First-principles data

Formula  Space group  Case  Method  Result
BiCuTe  C2/c  on the lattice of AuBiTe  DFT (r2SCAN)  Voigt–Reuss–Hill shear modulus 11.54 GPa; Hill-averaged Young's modulus 27.66 GPa; ν (Hill average) 0.198; longitudinal sound velocity vl (polycrystalline) 2.022 km s⁻¹; vt (polycrystal) 1.240 km s⁻¹; θD^el 131.9 K
Fe3Al2Ga  P-3m1  -  PET-OMat-S (machine-learned potential)  Voigt–Reuss–Hill shear modulus 70.55 GPa; Hill-averaged Young's modulus 185.6 GPa; c11 296.4 GPa; c12 116.4 GPa; c13 86.33 GPa; c33 334.7 GPa
SiPdGe  Pnma  -  PET-OMat-S (machine-learned potential)  Voigt–Reuss–Hill shear modulus 33.53 GPa; Hill-averaged Young's modulus 89.82 GPa; ν (Hill average) 0.340; longitudinal sound velocity vl (polycrystalline) 4.577 km s⁻¹; vt (polycrystal) 2.256 km s⁻¹; θD^el 291.0 K
Hg4S2SeTe  P-4m2  -  DFT-PBEsol  Voigt–Reuss–Hill shear modulus 13.07 GPa; Hill-averaged Young's modulus 36.19 GPa; c11 77.97 GPa; c12 33.24 GPa; c13 46.68 GPa; c33 61.66 GPa